{"compound": "CaRhSe3", "space_group": "Cmcm, no. 63", "system": "-1% biaxial strain in the (001) plane", "method": "r²SCAN", "lattice constant a [Å]": 3.738, "lattice constant b [Å]": 11.55, "lattice constant c [Å]": 9.599, "density [g/cm³]": 6.088, "mean distance to the nearest neighbour [Å]": 2.601, "shortest distance from Rh to its first shell of neighbours [Å]": 2.504}
{"compound": "CoNi3Al2", "space_group": "Pmmm, no. 47", "system": "spins parallel", "method": "PBEsol", "lattice constant a [Å]": 2.666, "lattice constant b [Å]": 3.269, "lattice constant c [Å]": 7.777, "density [g/cm³]": 7.079, "mean distance to the nearest neighbour [Å]": 2.463}
{"compound": "Ta4IrCu3", "space_group": "Pmmm", "system": "+0.75% uniaxial strain along [010]", "method": "r²SCAN", "lattice constant a [Å]": 3.837, "lattice constant b [Å]": 3.995, "lattice constant c [Å]": 7.855, "density [g/cm³]": 15.26, "mean distance to the nearest neighbour [Å]": 2.741, "shortest distance from Ir to its first shell of neighbours [Å]": 2.761}
{"compound": "NbMoSe4", "space_group": "R3m", "system": "at 1.5 GPa", "method": "r2SCAN+rVV10", "lattice constant a [Å]": 3.374, "lattice constant c [Å]": 37.63, "density [g/cm³]": 6.776, "mean distance to the nearest neighbour [Å]": 2.558, "mean distance from the Se site to its 3 nearest neighbours [Å]": 2.559}
{"compound": "Fe3B", "space_group": "I-42m, no. 121", "system": "+1.5% biaxial strain in the (001) plane", "method": "PBEsol", "lattice constant a [Å]": 8.556, "lattice constant c [Å]": 4.105, "density [g/cm³]": 7.885, "mean distance to the nearest neighbour [Å]": 2.125, "shortest distance from B to its first shell of neighbours [Å]": 2.112, "longest distance from B to its first shell of neighbours [Å]": 2.156, "observed": "unstrained Fe3B (tetragonal, I-4): density 7.3 g/cm³ (theoretical density)"}
{"compound": "In3AsSb2", "space_group": "P-3m1, no. 164", "system": "-1.6% uniaxial strain along [0001]", "method": "r²SCAN", "lattice constant a [Å]": 4.191, "lattice constant c [Å]": 20.78, "density [g/cm³]": 6.964, "mean distance to the nearest neighbour [Å]": 2.941, "shortest distance from Sb to its first shell of neighbours [Å]": 2.994, "longest distance from Sb to its first shell of neighbours [Å]": 3.083}
{"compound": "Ta3Mo5", "space_group": "Imm2, no. 44", "method": "r²SCAN", "lattice constant a [Å]": 3.204, "lattice constant b [Å]": 4.522, "lattice constant c [Å]": 18.16, "density [g/cm³]": 12.91, "mean distance to the nearest neighbour [Å]": 2.738}
{"compound": "Ta11Cr", "space_group": "Cmmm, no. 65", "system": "at 8 GPa", "method": "r²SCAN", "lattice constant a [Å]": 4.573, "lattice constant b [Å]": 13.70, "lattice constant c [Å]": 6.489, "density [g/cm³]": 16.68, "mean distance to the nearest neighbour [Å]": 2.756, "shortest distance from Cr to its first shell of neighbours [Å]": 2.714}